Crystal  Symmetry  System  Functional  Remark  Result  experimental value
fergusonite yttrium niobate  C2/c  -  DFT (PBE)  doubtful: it includes the strain energy of another functional's geometry  ΔE (vs. P2/c phase) -4.78 meV per atom  -
κ-Fe3AlC  Pm-3m  -0.75% uniaxial strain along [001]  DFT (PBEsol)  -  magnetic moment 0.57 μB/atom  -
RuMo4  I4/mmm  -  MACE-MPA-0 (machine-learned potential)  -  ΔE_f 0.21 eV atom⁻¹  -
tetragonal Ni2PdCoFe6  P4mm  -  DFT (PBEsol)  -  volume 11.4 Å³/atom  -
cubic zinc oxide  F-43m  -  DFT (PBE)  -  B_0 127 GPa  ZnO (wurtzite, P63mc): bulk modulus 139 GPa
hexagonal CrMoTe4  P-6m2  +2.25% shear, axes [11-20] and [1-100]  rev-vdW-DF2  -  DOS within ~0.2 eV of E_F 0.410 states/eV per atom; spin polarization P close to the Fermi level 67.18 %; largest atomic spin magnetic moment 2.310 Bohr magnetons; ΔE vs. the undeformed cell 1.199 meV per atom; shear stress σ_s 0.708 GPa  -
tetragonal yttrium tantalate  P-4m2  -  DFT (PBEsol)  doubtful  CBM effective mass 0.65 m0  -
rhombohedral NbVCSi  R3m  under biaxial strain of -1.5% in the (0001) plane  PET-OMat-S (machine-learned potential)  -  volume 12.8 Å³/atom  -